| crystal | system | theory | remark | quadrupole coupling C_Q of ⁶⁷Zn [MHz] | field-gradient asymmetry η |
|---|---|---|---|---|---|
| amorphous InGaZnO4 of low density (5.24 g/cm³) | Zn atom (neighbours O at 1.94 and 1.96 Å; H at 1.75 Å; nearest metal Ga at 2.56 Å; 1.34 Å from the defect) at an O vacancy holding one H (charge -1; as H on metal; the missing O was bonded to 1 Ga and 2 Zn; nearest metals Zn at 1.3 Å, Zn at 1.6 Å, Ga at 1.7 Å, In at 3.1 Å and Zn at 3.5 Å) | HSE06 on r²SCAN geometries | such values missed their lab check; a learned potential made the glass; metals trap two of the electrons, and in HSE06 such forms are almost never as stable as charge +1 | 23.8 | 0.30 |